Calculated properties

Rb3CeF6 (P21/c) by r2SCAN+U -> Bader partial charge averaged over Rb sites 0.91 e, Bader partial charge averaged over Ce sites 2.29 e, Bader partial charge averaged over F sites -0.83 e
Pd6GaAl (P4/mmm) by r2SCAN meta-GGA -> Bader partial charge averaged over Pd sites -0.41 e, Bader partial charge averaged over Ga sites 0.68 e, Bader partial charge averaged over Al sites 1.79 e
NaAc2OsO6 (P21/c) by r2SCAN meta-GGA -> Bader partial charge averaged over Na sites 0.86 e, Bader partial charge averaged over Ac sites 2.29 e, Bader partial charge averaged over Os sites 2.27 e, Bader partial charge averaged over O sites -1.29 e
Y3Cu (P4/mmm) by r2SCAN meta-GGA -> Bader partial charge averaged over Y sites 0.61 e, Bader partial charge averaged over Cu sites -1.84 e
C6H8N3O9PPb (P-1) by r2SCAN+rVV10 -> Bader partial charge averaged over Pb sites 1.53 e, Bader partial charge averaged over C sites 0.06 e, Bader partial charge averaged over P sites 3.65 e, Bader partial charge averaged over O sites -0.88 e, Bader partial charge averaged over N sites 0.13 e, Bader partial charge averaged over H sites 0.25 e
Zr6Pd5Au (C2/m) by r2SCAN meta-GGA -> Bader partial charge averaged over Zr sites 1.38 e, Bader partial charge averaged over Pd sites -1.35 e, Bader partial charge averaged over Au sites -1.57 e
KNaOsO4 (I-4) by r2SCAN meta-GGA -> Bader partial charge averaged over K sites 0.88 e, Bader partial charge averaged over Na sites 0.90 e, Bader partial charge averaged over Os sites 2.22 e, Bader partial charge averaged over O sites -1.00 e
Ca2Pt4AuSi3 (P-4m2) by r2SCAN meta-GGA -> Bader partial charge averaged over Ca sites 1.46 e, Bader partial charge averaged over Pt sites -1.36 e, Bader partial charge averaged over Au sites -0.43 e, Bader partial charge averaged over Si sites 0.98 e
Ba2Mg2Zn15 (R-3m) by r2SCAN meta-GGA -> Bader partial charge averaged over Ba sites 1.09 e, Bader partial charge averaged over Mg sites 1.49 e, Bader partial charge averaged over Zn sites -0.34 e
YSc2AlN (P4/mmm) by r2SCAN meta-GGA -> Bader partial charge averaged over Y sites 1.49 e, Bader partial charge averaged over Sc sites 1.44 e, Bader partial charge averaged over Al sites -2.28 e, Bader partial charge averaged over N sites -2.08 e
CsK2CoO2 (I4/mmm) by r2SCAN meta-GGA -> Bader partial charge averaged over Cs sites 0.72 e, Bader partial charge averaged over K sites 0.80 e, Bader partial charge averaged over Co sites 0.33 e, Bader partial charge averaged over O sites -1.32 e
TaMnIrAl (F-43m) by r2SCAN meta-GGA -> Bader partial charge averaged over Ta sites 1.33 e, Bader partial charge averaged over Mn sites -0.40 e, Bader partial charge averaged over Ir sites -2.91 e, Bader partial charge averaged over Al sites 1.99 e